Simulation summary

Formula	Space group	Functional	Result
Sc2InAl	Cmmm, #65	DFT (r2SCAN)	minimum scandium–aluminum bond distance d_min 3.07 Å; minimum scandium–indium bond distance d_min 3.07 Å
Ti2Cu3	Cmcm, #63	DFT (r2SCAN)	nearest-neighbour Cu–Cu distance 2.58 Å; minimum titanium–copper bond distance d_min 2.59 Å
K2UBr4F2	C2/m, #12	r2SCAN+U	minimum uranium–fluorine bond distance d_min 2.08 Å; minimum uranium–bromine bond distance d_min 2.85 Å; minimum potassium–fluorine bond distance d_min 2.91 Å
C6H8Cl2N2O2Zn	Pc, #7	r2SCAN+rVV10	minimum hydrogen–carbon bond distance d_min 1.08 Å; minimum carbon–oxygen bond distance d_min 1.25 Å; minimum nitrogen–carbon bond distance d_min 1.33 Å; minimum zinc–oxygen bond distance d_min 1.98 Å; minimum zinc–chlorine bond distance d_min 2.22 Å
LaNdCu2O2Te2	P4mm, #99	DFT (r2SCAN)	minimum neodymium–oxygen bond distance d_min 2.37 Å; minimum lanthanum–oxygen bond distance d_min 2.39 Å; minimum copper–tellurium bond distance d_min 2.64 Å
HfVNi2Cu2Al2	P-4m2, #115	DFT (r2SCAN)	minimum copper–aluminum bond distance d_min 2.51 Å; minimum nickel–aluminum bond distance d_min 2.51 Å; minimum vanadium–copper bond distance d_min 2.51 Å; minimum vanadium–nickel bond distance d_min 2.51 Å; minimum hafnium–copper bond distance d_min 2.65 Å
Ta6RhSn	Pm-3, #200	DFT (r2SCAN)	nearest-neighbour Ta–Ta distance 2.56 Å; minimum tantalum–rhodium bond distance d_min 2.91 Å; minimum tantalum–tin bond distance d_min 2.93 Å
Ba2HfTiS6	R-3m, #166	DFT (r2SCAN)	minimum titanium–sulfur bond distance d_min 2.40 Å; minimum hafnium–sulfur bond distance d_min 2.47 Å; minimum barium–sulfur bond distance d_min 3.46 Å